Computed values

r2SCAN+rVV10 gives one Xe atom in densified a-SiO₂ (most favorable site in one cell, center to nearest glass atom 2.69 Å before insertion, shortest contact after insertion 3.01 Å for Xe–O) (remark: not checked against measurements; the glass is a bond-switching model) an incorporation energy E_inc (free-gas reference, negative means bound) of 0.69 eV and an E_sol(with ZPE) − E_sol(without ZPE) of 0.02 eV. HSE06-D3(BJ) on r2SCAN+rVV10 geometries predicts that one H atom on free-standing graphene with a six-atom hole (one ring) (remark: barely checked against measurements) has an adsorption energy E_ads at the most favourable site (referenced to the free atom, positive means bound) of 5.03 eV, an energy relative to ½ H2 (at its deepest site) of -2.77 eV and an energy relative to an adatom on the pristine sheet (at its deepest site) of -4.26 eV. ωB97M-V/SMD//B3LYP-D4 gives the second intermediate in the aqueous oxidation of the Si-Si bond of Si(OH)3-SiH2OH (a cluster model of silicon) by HO2⁻ (3 further explicit waters, etchant at 1 mol/L, multistep oxidation; at this point: adduct) a WBI(Si–Si_leaving) of 0.81, an intrinsic atomic orbital (IAO) charge on the Si center of 1.50 e and an IAO charge on the leaving Si of 0.70 e. r²SCAN predicts that a Ga atom (bonded to 4 O; to 5 O without the defect; 2.08 Å from the defect) at an O vacancy (charge +2; the missing O was bonded to 2 Ga and 1 Zn; nearest metals Ga at 2.1 Å, Zn at 2.4 Å, Zn at 3.1 Å, Ga at 3.2 Å and Zn at 3.5 Å) in amorphous In-Ga-Zn oxide (In:Ga:Zn = 1:1:2) (remark: not checked against measurements; a learned potential made the glass; without the cell's charged background, about 0.2 eV higher per unit of positive charge; with the core hole its sign may differ) has an initial-state ΔBE(Ga 1s) vs. the Ga mean in the defect-free film of 0.36 eV and an initial-state Ga 1s core-level shift (CLS) from the same atom's binding energy in the pristine structure of 0.48 eV. r²SCAN predicts that Si (Fd-3m) doped with 1.85 at.% substitutional Sn (9.2×10²⁰ cm⁻³) (regularly spaced neutral dopants, constrained to the pristine r2SCAN cell) has a mean lattice strain Δa/a on cell relaxation of 0.375 % and a linear lattice dilation per unit dopant density of 4.08 Å^3. r2SCAN+rVV10//rev-vdW-DF2 gives AlH₂I on Al/Co-terminated CoAl(110) (remark: the same calculation in rev-vdW-DF2 missed its lab check; some starts fell apart, so it may be short-lived; the slab's lower magnetic state isn't used) an adsorbate binding energy (negative = attractive) of -4.14 eV and a formation energy referenced to solid Al and gas-phase HI and H₂ of -4.13 eV. r2SCAN-D4//ωB97X-D3(BJ) gives the gas-phase dissociative ionization e⁻ + IrF2Cl → IrF2 + Cl⁺ + 2 e⁻ (remark: not checked against measurements) a thermochemical onset at 0 K of 16.07 eV. scalar-relativistic r2SCAN predicts that the C–Mn pair (neutral atoms, isolated) (lowest electronic state found, positive when Mn carries the partial positive charge) has a permanent dipole moment (PDM) at R = 1.4 Å of 2.06 D. ωB97M-V//ωB97X-D3(BJ) gives gaseous Zr(vinyl)(OMe)2 (name: dimethoxo(vinyl)zirconium) (remark: not checked against measurements) an adiabatic ionisation energy of 5.73 eV. PBEsol gives wurtzite Al0.75Sc0.25N with Zn on 2.08% of the cation sites and Si on 2.08% of the cation sites (stress-free, one quasi-random Al34Sc12SiZnN48 cell) a vL along c at constant D of 8.99 km/s. r²SCAN predicts that an O atom (bonded to 4 Zn; 3.24 Å from the defect) at an O vacancy (charge 0; the missing O was bonded to 1 Ga and 2 Zn; nearest metals Ga at 1.5 Å, Zn at 1.7 Å, Zn at 1.7 Å, Zn at 3.4 Å and Zn at 3.4 Å) in amorphous 1:1:4 indium-gallium-zinc oxide (remark: such values missed their lab check; a learned potential made the glass) has a ¹⁷O quadrupole coupling C_Q (eQV_zz/h) of 1.44 MHz and an asymmetry ηQ of the quadrupole coupling tensor of 0.36. ωB97M-V/SMD//B3LYP-D4 gives the reaction SiH₂(SiH₃)-SiH₃ + HF (Si-Si cleavage, aqueous, Si cluster model) (3 additional explicit water molecules, 1 M etchant, direct pathway without adduct formation) (remark: this method missed its lab check) an electronic energy of the reactant complex relative to the isolated reactants of -17.4 kJ mol⁻¹, an electronic energy of the transition state relative to the separated reactants (Si-F forms, Si-Si breaks and 3 H transfers) of 68.3 kJ/mol and an electronic energy of the product complex relative to the isolated reactants of -95.0 kJ mol⁻¹. LC-ωPBE-D3(BJ)/SMD//B3LYP-D4 with no outer waters predicts that the conversion of aqueous [Ru(H₂O)₆]²⁺ to [Ru(C₂H₃O₂)(H₂O)₅]⁺ by uptake of C₂H₃O₂⁻ and loss of H₂O (ligand, in any protonation state: acetate) (remark: the same calculation in ωB97M-V/SMD missed its lab check; the method's mean absolute error on like measurements is 8.8 log units) has a common logarithm of the equilibrium binding constant at 25 °C of 8.0. harmonic transition-state theory on RPBE//rev-vdW-DF2 gives the reaction ZrCp2* → Zr(Cp)* + (Cp)* on Si-terminated ZrSi2(021) (axes c < a < b) (remark: DFT didn't follow the whole path) a log₁₀ of the forward rate constant kf (s⁻¹) at 200 °C of 2.3, a log₁₀ of the forward rate constant kf (s⁻¹) at 300 °C of 4.3, a log₁₀ of the forward rate constant kf (s⁻¹) at 400 °C of 5.7 and a log10 kb (s⁻¹ per site, unit coverages) at 300 °C of 2.0. HSE06 + Boltzmann transport with a constant relaxation time gives BaZnPb (space group No. 194) (r2SCAN lattice parameters and atomic positions) (remark: the same calculation in r2SCAN missed its lab check on Hall coefficients for a constant mean free path; its Fermi surface is small, so slight doping could change this greatly; a component's sign depends on the scattering that is assumed; so anisotropic that a polycrystal's value can lie far from the mean) a low-field Hall coefficient R0 for H ∥ a at T = 295 K of 144 ×10⁻¹⁰ m³/C, a normal Hall coefficient at 295 K in a weak magnetic field parallel to c (negative for n-type conduction) of 124 ×10⁻¹⁰ m³/C and an ordinary RH at 295 K (low-field limit, directional average, negative if electron-like) of 137 ×10⁻¹⁰ m³/C. RPBE predicts that P segregated at the Σ5 (210)[001] symmetric tilt grain boundary in fcc Cu (Γ = 1/0.86 atoms/nm²) (remark: the same calculation in r2SCAN missed its lab check) has a lowest segregation energy, referenced to a substitutional site in bulk Cu (negative values favour segregation) of -0.79 eV. harmonic transition-state theory on rev-vdW-DF2 predicts that the dissociation of adsorbed RuH₂(PF₃)₂ into adsorbed RuH(PF₃)₂ and adsorbed H on the Ru/Si-terminated (110) surface of CsCl-type RuSi (remark: this method missed its lab check on barriers) has a log₁₀ of the forward rate constant kf (s⁻¹) at 200 °C of 8.6, a log₁₀ of the forward rate constant kf (s⁻¹) at 300 °C of 9.4, a log₁₀ of the forward rate constant kf (s⁻¹) at 400 °C of 9.9 and a log10 kb (s⁻¹ per site, unit coverages) at 300 °C of 10.3. optB88-vdW//rev-vdW-DF2 gives surface decomposition of SiF₃* to SiF₂* + F* on the Si termination of Mo₅Si₃(110) (remark: not checked against measurements) a reaction energy E_rxn, non-interacting separate adsorbates of 0.24 eV. LAK ΔSCF on r2SCAN geometries gives an O atom (neighbours Ga at 1.92 Å (which has 4 O), Ga at 1.93 Å (6 O), In at 2.23 Å (4 O), In at 2.62 Å (7 O); 2.34 Å from the defect) at an O vacancy (charge 0; the missing O was bonded to 2 In and 1 Ga; nearest metals In at 1.5 Å, In at 1.8 Å, Ga at 1.9 Å, Ga at 3.5 Å and In at 3.6 Å) in amorphous indium-gallium oxide (2:1 In:Ga) (remark: not checked against measurements; a learned potential made the glass) an O 1s binding energy relative to the average for oxygen in the defect-free film of -0.31 eV. HSE06 (relaxed in HSE06) + transition-state theory with r2SCAN prefactors gives an O vacancy holding two H in amorphous In-Ga oxide (In:Ga = 1:2) (mean over sites) (remark: a learned potential made the glass; not checked against measurements) a log10 rate constant (s⁻¹) at 100 °C for M–H → M′–H transfer over the lowest barrier, q = 0 of 1.4, a log10 rate constant (s⁻¹) at 250 °C for M–H → M′–H transfer over the lowest barrier, q = 0 of 4.8 and a log10 rate constant (s⁻¹) at 400 °C for M–H → M′–H transfer over the lowest barrier, q = 0 of 6.7. optB88-vdW//rev-vdW-DF2 gives Al(CH3)Cl2 adsorbed on Rh(111) (remark: the same calculation in rev-vdW-DF2 missed its lab check on binding energies) an adsorption Gibbs free energy ΔG_ads(T, p) at T = 200 °C and p = 10 Pa, harmonic approximation of -0.76 eV, an adsorption Gibbs free energy ΔG_ads(T, p) at T = 300 °C and p = 10 Pa, harmonic approximation of -0.50 eV and an adsorption Gibbs free energy ΔG_ads(T, p) at T = 400 °C and p = 10 Pa, harmonic approximation of -0.24 eV. RPBE predicts that O diffusion along the Σ13 (431)[-111] symmetric tilt grain boundary in bcc Mo (remark: the same calculation in r2SCAN missed its lab check) has a barrier to interstitial diffusion of O along [1̄11] of 0.72 eV and a barrier to interstitial diffusion of O along [25̄7] of 1.26 eV. r2SCAN+rVV10 gives the reaction Si-N + CH3OH → Si-OCH3 + H-N of one molecule with one Si-N bond in Si₃₆N₂₂C₂₈H₅₄ model of a-SiCN:H at 39 at% H (reaction at one typical 1.76 Å bond, where the attacked Si has 4 N ligands and the departing N binds 1 H and 2 Si at 112° and 113° to that bond) (remark: not checked against measurements; the glass is a bond-switching model) a relative energy ΔE of the reactant complex (free gas + empty glass = 0) of -0.67 eV. r2SCAN-D4//ωB97X-D3(BJ) predicts that the gas-phase ion-pair formation e⁻ + PdCp(NH2) → Pd(NH2)⁺ + Cp⁻ + e⁻ (remark: not checked against measurements) has a thermochemical onset at 0 K of 8.55 eV. transition-state theory on optB88-vdW//r2SCAN+rVV10 gives the reaction O-H* + Ru(tmm)(CO)3 → O-Ru(CO)3(tmm·H)* (Ru(tmm)(CO)3 = tricarbonyl(trimethylenemethane)ruthenium) on amorphous Ta₂O₅ with 4.7×10¹⁴ OH/cm² (1.27 nm² periodic slab, gas held at 10 Pa) (remark: r2SCAN+rVV10 missed its lab check on sticking probabilities; a lower path may exist; one patch of a glass that a learned potential made; the product can fall back, so it assumes a further step that takes 1 s; the slab has a lower form) a log10 of net reaction events per site per second at 150 °C, disregarding competing reactions of -2.9, a log10 of net reaction events per site per second at 250 °C, disregarding competing reactions of -5.1, a log10 of net reaction events per site per second at 350 °C, disregarding competing reactions of -6.5 and a log10 of net reaction events per site per second at 450 °C, disregarding competing reactions of -7.6. PBEsol ΔSCF on r2SCAN+rVV10 geometries predicts that a Mo atom (in ClMoO2; bonded to 2 O and Cl, and to W of the surface) of the adsorbed product of the step MoO2Cl2 → MoO2Cl* + Cl* on adsorbate-free W (110) facet (surface coverage 0.88 nm⁻²) (remark: its lab check passed, but had no case like this; its calibration, in a metal, may not carry over; the product may have lower forms; less sure for a transition metal in a compound) has a Mo 3d5/2 binding energy (referenced to the Fermi level, calibrated to one measured line) of 228.44 eV. PBEsol ΔSCF on HSE06 geometries predicts that an In atom (bonded to 5 O at 2.06 to 2.25 Å; 2.7 Å from the defect's centre; 0.3 Å into the amorphous InGaZnO4 from the interface) at an O vacancy with added H (charge +3; 0.4 Å into the amorphous InGaZnO4 from the interface) in a stack of bilayer model 2 of a-SiO₂ on top of a-InGaZnO₄ (remark: atoms' shifts narrowly missed their lab check; one small model of the interface; includes a wider rearrangement of the stack; atoms move off their sites; the passivant doesn't stay bonded at the defect; a final state kept from drawing electrons into an empty level) has an In 3d binding energy shift relative to the average inside the defect-free amorphous InGaZnO₄ of 1.41 eV, an indium 3d chemical shift excluding final-state screening, referred to the average photoemission line inside the amorphous InGaZnO₄ film without the defect of 1.32 eV and a screening contribution to the In 3d binding-energy shift with respect to the average inside the a-InGaZnO₄ without the defect of 0.09 eV. r2SCAN+rVV10 on rev-vdW-DF2 geometries predicts that an ordered monolayer of the alkene C13H26 (Si-H* + R-CH=CH2 → Si-CH2CH2R*, R = undecyl) on Si(111) with every atop Si site capped by one H atom (molecules packed at 5.21 per nm², 2 to a cell) (remark: not checked against measurements) has a SAM formation energy per molecule vs the unfunctionalized surface and gas-phase precursor (negative if exothermic) of -1.80 eV. r2SCAN molecular dynamics gives the recoil ejection of TiO from the surface of (100)-oriented TiN with 2.8 × 10¹⁴ oxygen atoms/cm² added to its bare surface (7.482 eV center-of-mass recoil of TiO along the outward normal, with its Ti atom 1.65 Å below the highest atom and 5 Ti-N bonds to the substrate, cell area 0.71 nm², T = 0 K, one trajectory) a magnetic moment summed over the atomic spheres of the TiO at 12.71 fs of 0.00 μB, a magnetic moment summed over the atomic spheres of the TiO at 23.52 fs of 0.48 μB, a magnetic moment summed over the atomic spheres of the TiO at 39.5 fs of 0.79 μB, a magnetic moment summed over the atomic spheres of the TiO at 59.15 fs of 0.96 μB, a magnetic moment summed over the atomic spheres of the TiO at 90.02 fs of 1.08 μB and a magnetic moment summed over the atomic spheres of the TiO at 132.13 fs of 1.11 μB. PBEsol on HSE06 geometries gives the point defect Sb_Al in corundum (aluminum oxide) (charge +1, spin 1/2, about C3 symmetry, nucleus: Al with 6 O at 1.83 to 2.03 Å, 2.86 Å from the atom with the most spin) (remark: this charge is never the stable one) a ²⁷Al quadrupolar coupling constant of 4.54 MHz and a Voronoi atomic spin population ρ of -0.001 electrons. rev-vdW-DF2//r2SCAN+rVV10 predicts that the etch step *GaF3 + HF(g) → *GaF3-F + H (on 1 O) (HF splitting its H-F bond) on fluorinated β-Ga2O3(010), with 2.9 terminal F and 8.7 bridging F per nm² (1.37 nm² surface cell) (remark: not checked against measurements; the surface is metastable, as it has a lower form) has a pre-reaction adsorption energy (negative = favorable) of -1.16 eV and a ΔE_rxn from isolated reactants to product of -0.74 eV. DLPNO-CCSD(T)/CBS//B3LYP-D4 plus ωB97M-V/SMD solvation gives the aqueous cleavage of the Si-Si bond of SiH(SiH3)(OH)-SiH3 (a cluster model of silicon) by water (3 further explicit waters, in pure water, associative path) (remark: this method missed its lab check; the change with temperature is unreliable) a per-bond log10 TST rate (rate in s⁻¹) in water alone at T = 80 °C of -5.4 and a per-bond log10 TST rate (rate in s⁻¹) in water alone at T = 160 °C of -3.5.